Compound & Symmetry & Case & Theory & Remark & Enthalpy of formation [eV per atom] & experimental value \\
\hline
PdCo$_2$Fe$_3$ & P4/mmm, no. 123 & - & r2SCAN & doubtful: it includes the strain energy of another functional's geometry & -0.14 & - \\
VTi$_3$Zr$_2$N$_8$ & Cm, no. 8 & - & HSE06 & - & -1.52 & - \\
V$_2$Ta$_3$C$_5$ & C2/m, no. 12 & - & HSE06 & doubtful: it includes the strain energy of another functional's geometry & -0.64 & - \\
Ga$_4$AuAgCu$_2$O$_8$ & C2/m, no. 12 & - & MACE-MPA-0 (machine-learned potential) & - & -1.38 & - \\
Pt2NiIn4 & R-3m & - & PBEsol & - & -0.31 & - \\
CuKH$_2$ & C2/m, no. 12 & - & r2SCAN & - & -0.20 & - \\
Hg$_2$Cu$_4$Ge$_2$Te$_3$S$_5$ & Pm, no. 6 & - & PET-OMAD-S+D3(BJ) (machine-learned potential) & - & -0.21 & - \\
BaSrAg4Sn2S4Se4 & P2 & - & SCAN+rVV10 & doubtful: it includes the strain energy of another functional's geometry & -0.84 & - \\
UPO4Cl & Cmcm & - & HSE06 & doubtful: it includes the strain energy of another functional's geometry & -2.84 & - \\
HfMgAs$_2$ & R$\bar{3}$m, no. 166 & - & PET-OMat-S (machine-learned potential) & - & -0.75 & - \\
La2Os4Ga3CuC2 & I4mm & - & PET-MAD-S 1.6 (machine-learned potential) & - & -0.26 & - \\
GaCoRhHf & F$\bar{4}$3m, no. 216 & - & PBEsol & - & -0.69 & - \\
AuPt$_3$ & P4/mmm, no. 123 & - & PBEsol & - & 0.04 & - \\
β-Pu$_2$O$_3$ & - & - & r2SCAN & doubtful: it includes the strain energy of another functional's geometry & -3.45 & formation enthalpy -410 kcal/mol, or -3.5559 eV/atom (β, 298 K) \\
Pt$_8$Ta & I4/mmm, no. 139 & - & LDA & doubtful: it includes the strain energy of another functional's geometry & -0.43 & - \\
Sn$_2$Te$_3$ & R$\bar{3}$m, no. 166 & 2D slab, 1 layer & MS1 & doubtful: it includes the strain energy of another functional's geometry & -0.17 & - \\